Computed values

formula & symmetry & theory & result \\
\hline
Ba$_3$InS$_6$Yb & R-3c, #167 & r2SCAN+rVV10 & In NQCC (absolute value) 31.4 MHz; position of the highest-frequency peak in the indium NQR spectrum 5.21 MHz; EFG V$_{zz}$ (S) 4.36 ×10²¹ V/m²; electric field gradient asymmetry η at the sulfur nucleus 0.32; S NQCC (absolute value) 7.32 MHz; position of the highest-frequency peak in the sulfur NQR spectrum 3.72 MHz \\
Cl$_6$CsTiZn & C2, #5 & r2SCAN+U+rVV10 & Zn NQCC (absolute value) 1.29 MHz; position of the highest-frequency peak in the zinc NQR spectrum 0.345 MHz; EFG V$_{zz}$ (Ti) 8.58 ×10²¹ V/m²; electric field gradient asymmetry η at the titanium nucleus 0.52; Ti NQCC (absolute value) 51.2 MHz; position of the highest-frequency peak in the titanium NQR spectrum 10.7 MHz \\
AgHfPdTi & P4mm, #99 & DFT-r2SCAN & Ti NQCC (absolute value) 10.9 MHz; position of the highest-frequency peak in the titanium NQR spectrum 2.34 MHz; EFG V$_{zz}$ (Pd) -8.66 ×10²¹ V/m²; electric field gradient asymmetry η at the palladium nucleus 0.00; Pd NQCC (absolute value) 138 MHz; position of the highest-frequency peak in the palladium NQR spectrum 41.5 MHz \\
InIrSc & P-62m, #189 & DFT-r2SCAN & In NQCC (absolute value) 187 MHz; position of the highest-frequency peak in the indium NQR spectrum 30.1 MHz \\